initially unpassivated, dimerized silicon (100) in the buckled p(2×2) structure, after taking up 3.4 HCl per nm² by adsorption, removal of one surface atom as SiCl2(g), lateral cell area of 1.18 nm² | HSE06//r²SCAN+rVV10 (remark: not checked against measurements; an upper bound) | removal energy (at the easiest site found, with any ligands taken from the surface) 5.36 eV